Simulation summary

With r2SCAN, we obtain for a neutral Mo vacancy in TaMoN [P4/nmm] (Mo-rich) a unrelaxed formation energy of 3.44 eV.

With r2SCAN, we obtain for rhombohedral Pt3Ru2 [R-3m] a field gradient Vzz (Ru) of 0.49 ×10²¹ V/m², a quadrupole coupling size (Ru) of 5.42 MHz and a highest NQR line (Ru) of 1.63 MHz.

Calculations on tetragonal InSc5Si2 [I4/mcm] with r2SCAN yield a Curie Weiss temperature of 19 K.

Calculations on the 197Au Mössbauer effect in tetragonal AuIn4La5 [P4/mmm] with r2SCAN yield a quadrupole splitting (Au) of 0.56 mm/s, a field gradient Vzz (Au) of 5.29 ×10²¹ V/m² and a field gradient's asymmetry (Au) of 0.00.

With r2SCAN, we obtain for the 193Ir Mössbauer spectrum of La8Ir3 [R-3] a quadrupole splitting (Ir) of -3.27 mm/s, a field gradient Vzz (Ir) of -20.7 ×10²¹ V/m² and a field gradient's asymmetry (Ir) of 0.38.

Calculations on InO4V-III (on the r2SCAN structure) with G₀W₀@r2SCAN, plus r2SCAN's shift by spin-orbit coupling yield a theoretical least direct gap of 5.18 eV.

With r2SCAN + spin-orbit coupling, we obtain for tetragonal Cu3Ni12Zn [P4/mmm] a magnetic anisotropy constant of 0.011 MJ/m³ and a magnetic anisotropy energy of 0.0010 meV per magnetic atom.

Calculations on a N atom occupying a Se lattice site in monoclinic Ag2CdSSe3Sn [Cm] (site 4b at 0.12 0.24 0.74) with HSE06 yield a transition level above valence band (0/-1) of 0.31 eV and a transition level below conduction band (0/-1) of 0.51 eV.